DFT results

compound & space group & case & functional & remark & result & experimental value \\
\hline
Hf₂TiS₄Se₂ & #8 & +1% biaxial strain in the (001) plane, other dimensions held & MACE-MPA-0+D3(BJ) (machine-learned potential) & - & E_strain 2.189 meV per atom; avg. in-plane stress (+ = tension) 1.600 GPa & - \\
SnTe₃ & #129 & started as P21/m & HSE & doubtful: it includes the strain energy of another functional's geometry & formation energy from the elements -0.04 eV per atom & - \\
In₃SbAs₂ & #44 & - & GGA-PBEsol & - & average volume per atom 30.3 Å³ per atom & - \\
Ga₄Al₂As₃Sb₃ & #156 & -3% biaxial strain in the (0001) plane & r²SCAN & - & lattice parameter a 4.058 Å; cell length c 20.81 Å; mass density 5.162 g cm⁻³; nearest-neighbor distance averaged over all atoms 2.493 Å; minimum distance from Ga to its nearest neighbors 2.442 Å; longest center-to-vertex distance in the Ga coordination polyhedron 2.646 Å & - \\
SrCaOsH₆ & #216 & - & GGA-PBEsol & - & lowest Γ-point phonon frequency excluding acoustic modes (imaginary reported as negative) 143.9 cm-1; orientationally averaged electronic relative permittivity ε_r,∞ 4.590; n_∞ (orientational average) 2.143; refractive index difference n_e − n_o 0.000 & - \\
Y₂CrMoCSi₂ & #8 & - & r²SCAN & - & average volume per atom 16.7 Å³ per atom & - \\
CoPd₇ & #225 & - & HSE12 & - & average volume per atom 14.8 Å³ per atom & - \\
Mo₄Au₃O₁₂ & #204 & -1% biaxial strain in the (001) plane & PET-OMat-S (machine-learned potential) & - & E_strain 1.994 meV per atom; avg. in-plane stress (+ = tension) -2.795 GPa & - \\
tin nitride (Sn₃N₄) & #62 & - & GGA-PBEsol & - & mass density 7.696 g cm⁻³; nearest-neighbor distance averaged over all atoms 2.116 Å; lattice parameter a 10.28 Å; cell parameter along the b axis 3.259 Å; cell length c 10.62 Å; average distance from the Sn site to its first coordination shell 2.291 Å & Sn3N4 (γ, spinel, Fd-3m): density 7.42 g/cm³ \\
PtAlO4 & I41md & - & GGA-PBEsol & - & computed energy gap 0.00 eV & - \\
CsLaSTe & #160 & -3.6% biaxial strain in the (0001) plane & CHGNet 0.3.0 (machine-learned potential) & - & E_strain 9.128 meV per atom; avg. in-plane stress (+ = tension) -1.174 GPa & - \\
cubic ScPb₂TaO₆ & - & - & HSE & - & formation energy from the elements -2.44 eV per atom & - \\
Ca₆Sc₂O & #225 & - & HSE & - & bulk elastic modulus 30 GPa & - \\
Pb₆SiS₈ & #216 & - & HSE & - & computed minimum direct energy gap 2.837 eV; reciprocal of the direction-averaged inverse hole effective mass 1.490 mₑ & - \\
URh2Sn2 & I4/mmm & - & SevenNet-0 (machine-learned potential) & not the ground state & max. Γ phonon freq. (computed cell) 246.9 cm-1 & - \\
Ru3Pt & Imm2 & - & r²SCAN & - & D(E) averaged from about 0.2 eV below to about 0.2 eV above E_F 1.045 states/eV per atom; mean Fermi speed 4.017 10⁵ m/s & - \\
CaPbMo2O8 & I-4 & - & r2SCAN50 & - & computed minimum direct energy gap 6.862 eV; median photon energy hν for optical transitions 11.40 eV & - \\
AlSiO3 & P-31m & +1.5% biaxial strain in the (0001) plane, other dimensions held & r2SCAN-L & doubtful & electron effective mass m* 1.18 mₑ & - \\
RuCoNiSi₆ & #44 & at 9 GPa & WC & - & D(E) averaged from about 0.2 eV below to about 0.2 eV above E_F 0.315 states/eV per atom & - \\
C₄H₁₄Br₂CoN₂O₆ & #14 & - & r²SCAN & - & bulk elastic modulus 13 GPa & - \\
Cs₂PdO₂ & #71 & - & r²SCAN & - & lowest Γ-point phonon frequency excluding acoustic modes (imaginary reported as negative) 51.40 cm-1 & - \\
YSc₄GaN₆ & #10 & +1.5% uniaxial strain along [100] & GGA-PBEsol & doubtful: the gap is so narrow that the bands may be inverted & electron effective mass m* 0.18 mₑ & - \\
CaPb₂Hf₃O₉ & #65 & at 3 GPa & vdW-DF-cx & - & computed minimum direct energy gap 3.129 eV & - \\
Cs₂ZnS₂ & #72 & - & GGA-PBEsol & - & average volume per atom 31.1 Å³ per atom & - \\